Simulation summary

Within HSE06 under pressure (with r2SCAN's cells and pressures), rhombohedral N2SrZr (R-3m) is found to have a volume deformation potential aV of the smallest direct HSE06 gap of 1.88 eV.
tetragonal BCa3N3 (P4/mmm) was studied in HSE06 under pressure (with r2SCAN's cells and pressures), where its volume deformation potential aV of the smallest direct HSE06 gap equals -0.16 eV.
orthorhombic Cs2P4SiZn3 (C222) was studied in HSE, where its volume deformation potential aV of the smallest direct HSE06 gap equals -1.62 eV.